Computed values

Task: estimate the BEEF-vdW on rescaled rev-vdW-DF2 geometries result for C in place of one Ir atom 0.7 Å below the stepped Ir(211) surface (C relaxes off the site) (remark: the same calculation in rev-vdW-DF2 missed its lab check on pure metals; metastable, as a structure with a displaced host atom lies over 1 eV lower).
Answer: substitution energy (C taken from gaseous CH4 minus 2 H2, Ir returned to solid Ir) 3.31 eV and segregation energy (from the like site 4.6 Å deep, negative if this site is favored) -0.94 eV

Task: estimate the rev-vdW-DF2 result for the Ti5Si3(0001) slab with one F atom substituted at the Ti site 0.2 Å below its Si/Ti-terminated surface (optimized geometry has F off its nominal site) (remark: this method missed its lab check on pure metals).
Answer: substitution energy (F taken from gaseous HF minus ½ H2, Ti returned to solid Ti) -0.59 eV and segregation energy (from the like site 5.1 Å deep, negative if this site is favored) -2.07 eV

Q: What does RPBE on rescaled rev-vdW-DF2 geometries give for the NbSi2(10-12) slab with one Ta atom substituted at the Nb site 0.7 Å below its Si-terminated surface (remark: the same calculation in rev-vdW-DF2 missed its lab check on pure metals)?
A: The substitution energy (Ta taken from solid Ta, Nb returned to solid Nb) is 0.27 eV and the segregation energy (from the like site 4.1 Å deep, negative if this site is favored) is 0.05 eV.

Task: estimate the BEEF-vdW on rescaled rev-vdW-DF2 geometries result for Cu in place of one Al atom 2.1 Å below the Al/Ru-terminated RuAl(110) surface (remark: the same calculation in rev-vdW-DF2 missed its lab check on pure metals).
Answer: substitution energy (Cu taken from solid Cu, Al returned to solid Al) 2.26 eV and segregation energy (from the like site 4.2 Å deep, negative if this site is favored) 0.02 eV